DFT results

Within HSE06, the SnZnCs$_2$Te$_4$ (1 0 0) surface [I-42m, #121] (d$_{slab}$ = 18.0 Å) is found to have a mean distance to the closest neighbouring atom of 2.977 Å, a film thickness (nucleus to nucleus) of 16.75 Å and a shortest interatomic distance d$_{min}$ of 2.710 Å. A sheet of MoReS3Se [Cm] (2 layers) was studied in r2SCAN+D3(BJ), where its mean distance to the closest neighbouring atom equals 2.400 Å, its thickness t measured between outermost atomic centres equals 9.648 Å and its mean interlayer distance equals 6.272 Å. the Al$_3$Ga$_2$Sb$_5$ (1 0 0) surface [I-4m2, #119] (d$_{slab}$ = 4.3 Å) was studied in HSE06, where its mean distance to the closest neighbouring atom equals 2.610 Å, its film thickness (nucleus to nucleus) equals 3.325 Å and its shortest interatomic distance d$_{min}$ equals 2.605 Å. the Al$_5$Ni$_2$RhRu$_2$ (1 1 0) surface [P4mm, #99] (d$_{slab}$ = 6.3 Å) was studied in r2SCAN, where its mean distance to the closest neighbouring atom equals 2.486 Å, its film thickness (nucleus to nucleus) equals 4.288 Å and its shortest interatomic distance d$_{min}$ equals 2.349 Å. Within r2SCAN, the SrN (1 1 0) surface [C2/m, #12] (d$_{slab}$ = 9.0 Å) is found to have a mean distance to the closest neighbouring atom of 2.084 Å, a film thickness (nucleus to nucleus) of 8.347 Å and a shortest interatomic distance d$_{min}$ of 1.184 Å. Within HSE06, the (100) surface of K2CdSnS4 [C2] (7.1 Å film) is found to have a mean distance to the closest neighbouring atom of 2.603 Å, a film thickness (nucleus to nucleus) of 5.971 Å and a shortest interatomic distance d$_{min}$ of 2.317 Å. An ultrathin sheet of TlCaI$_3$ [P2$_1$/m, #11] (2L) was studied in r2SCAN+rVV10, where its mean distance to the closest neighbouring atom equals 3.162 Å, its thickness t measured between outermost atomic centres equals 11.26 Å and its mean interlayer distance equals 7.054 Å. the MoTi$_3$C$_3$N (11-20) surface [R3m, #160] (d$_{slab}$ = 6.0 Å) was studied in r2SCAN, where its mean distance to the closest neighbouring atom equals 2.009 Å, its film thickness (nucleus to nucleus) equals 4.636 Å and its shortest interatomic distance d$_{min}$ equals 1.962 Å. Within r2SCAN, the (110) surface of Rh5Zn4Si [P4/mmm] (4.2 Å film) is found to have a mean distance to the closest neighbouring atom of 2.509 Å, a film thickness (nucleus to nucleus) of 2.424 Å and a shortest interatomic distance d$_{min}$ of 2.392 Å. the Mo$_3$NbTi$_2$ (0 1 0) surface [Amm2, #38] (d$_{slab}$ = 4.4 Å) was studied in r2SCAN, where its mean distance to the closest neighbouring atom equals 2.543 Å, its film thickness (nucleus to nucleus) equals 2.683 Å and its shortest interatomic distance d$_{min}$ equals 2.532 Å. Within r2SCAN, the (100) surface of Si7C [I-42m] (5.2 Å film) is found to have a mean distance to the closest neighbouring atom of 2.081 Å, a film thickness (nucleus to nucleus) of 3.819 Å and a shortest interatomic distance d$_{min}$ of 1.928 Å. Within r2SCAN, the Au$_2$PdHf (0 0 1) surface [Pmmn, #59] (d$_{slab}$ = 10.0 Å) is found to have a mean distance to the closest neighbouring atom of 2.813 Å, a film thickness (nucleus to nucleus) of 8.310 Å and a shortest interatomic distance d$_{min}$ of 2.776 Å. Within r2SCAN, the (100) surface of CoPt3Ni2 [C2/m] (12.9 Å film) is found to have a mean distance to the closest neighbouring atom of 2.595 Å, a film thickness (nucleus to nucleus) of 10.87 Å and a shortest interatomic distance d$_{min}$ of 2.587 Å. the CrV$_2$Ti (1 1 0) surface [P4/mmm, #123] (d$_{slab}$ = 8.3 Å) was studied in r2SCAN, where its mean distance to the closest neighbouring atom equals 2.429 Å, its film thickness (nucleus to nucleus) equals 6.133 Å and its shortest interatomic distance d$_{min}$ equals 2.328 Å. Within PBEsol, the Ni$_3$PtFe$_4$ (11-20) surface [R3m, #160] (d$_{slab}$ = 3.8 Å) is found to have a mean distance to the closest neighbouring atom of 2.358 Å, a film thickness (nucleus to nucleus) of 2.762 Å and a shortest interatomic distance d$_{min}$ of 2.224 Å. Within r2SCAN, the Ni$_3$Nb (0001) surface [R-3m, #166] (d$_{slab}$ = 6.4 Å) is found to have a mean distance to the closest neighbouring atom of 2.525 Å, a film thickness (nucleus to nucleus) of 4.306 Å and a shortest interatomic distance d$_{min}$ of 2.519 Å.